First-principles data

Formula & Space group & Case & Theory & Remark & ⁷³Ge Fermi contact hyperfine interaction [MHz] & Anisotropic ⁷³Ge hyperfine coupling constant b (A∥ = a + 2b) [MHz] \\
\hline
rutile GeO2 & P42/mnm & Co on Ge's site, charge 0, spin 1/2, about D2h symmetry, nucleus: Ge with 6 O at 1.87 to 1.92 Å, 3.42 Å from the atom with the most spin, mean of 4 alike & PBEsol on HSE06 geometries & the isotropic part lacks core polarization & 0.69 & -0.04 \\
diamond-cubic Ge & Fd-3m & Cr on Ge's site, at the measured lattice, charge -1, spin 3/2, about C3v symmetry, nucleus: Ge with 3 Ge at 2.42 to 2.46 Å and 1 Cr at 2.46 Å, 2.46 Å from the atom with the most spin, mean of 3 alike & PBEsol on HSE06 geometries & may be spin-contaminated; sensitive to the k-mesh; the isotropic part lacks core polarization & 20.4 & 1.38 \\